Calculated properties

rev-vdW-DF2 predicts that an adlayer of atomic Si on Ir(211) (1.09 nm² cell) (remark: at best metastable in rev-vdW-DF2) has a work function Φ at 16.4 nm⁻² of 4.72 eV and a mean net charge per adsorbate from Bader analysis, coverage 16.4 per nm² of 0.54 e. rev-vdW-DF2 predicts that layer of N adatoms on the Al-terminated (100) surface of RuAl (in-plane cell area 1.07 nm²) (remark: lies above a mixture of thinner and denser layers in rev-vdW-DF2) has a work function Φ at 3.7 nm⁻² of 4.06 eV, a mean net charge per adsorbate from Bader analysis, coverage 3.7 per nm² of -2.09 e, a work function Φ at 5.6 nm⁻² of 4.08 eV, a mean net charge per adsorbate from Bader analysis, coverage 5.6 per nm² of -1.97 e, a work function Φ at 7.4 nm⁻² of 4.27 eV and a mean net charge per adsorbate from Bader analysis, coverage 7.4 per nm² of -1.99 e. r²SCAN+rVV10 predicts that pseudomorphic Mo on Rh(100) (3 monolayers) has a work function of 4.78 eV, a shortest distance between the first layer and substrate Rh atoms of 2.69 angstrom, a mean Bader charge per first-layer atom of 0.39 e, a size of the outermost atomic layer's Hirshfeld spin moment, per atom of 0.00 μB and a surface d-band center vs. E_F, top layer of -0.19 eV. r²SCAN+rVV10 predicts that a full inhibitor layer of aniline (bound by aniline → C6H6N* + ½ H2) on bare TiN(100) (1.78 nm² cell, 4.5 molecules per nm²) (remark: its electronic state is in doubt) has a work function of 3.67 eV. RPBE on rescaled r²SCAN geometries predicts that a free-standing (100) slab, 0.71 nm thick, of CoSi2 (Fm-3m) (5-atomic-layer slab, Si termination on both surfaces, ordered N overlayer adsorbed on the upper one at a coverage of 7.1 atoms/nm²) (remark: this method missed its lab check on elements' work functions) has an average work function of the top and bottom surfaces of 4.80 eV. rev-vdW-DF2 gives carbon adatom layer on the NiAl(110) surface exposing both aluminum and nickel (in-plane cell area 0.94 nm²) (remark: the surface itself rearranges) a work function Φ at 6.4 nm⁻² of 4.56 eV, a work function Φ at 8.5 nm⁻² of 4.82 eV and a mean net charge per adsorbate from Bader analysis, coverage 8.5 per nm² of -1.73 e. r²SCAN+rVV10 predicts that a pseudomorphic V film on Al(111) (3-layer film) has a work function of 3.85 eV, a shortest distance between the first layer and substrate Al atoms of 2.68 angstrom, a size of the outermost atomic layer's Hirshfeld spin moment, per atom of 2.04 μB and a surface d-band center vs. E_F, top layer of 0.68 eV. rev-vdW-DF2 predicts that a cyclopentadienyl overlayer on NbSi2(10-12) (Si-terminated) (in-plane cell area 1.53 nm²) has a work function Φ at 0.7 nm⁻² of 4.55 eV, a mean net charge per adsorbate from Bader analysis, coverage 0.7 per nm² of -0.65 e, a work function Φ at 1.3 nm⁻² of 4.23 eV, a mean net charge per adsorbate from Bader analysis, coverage 1.3 per nm² of -0.66 e, a work function Φ at 2.0 nm⁻² of 4.00 eV and a mean net charge per adsorbate from Bader analysis, coverage 2.0 per nm² of -0.64 e.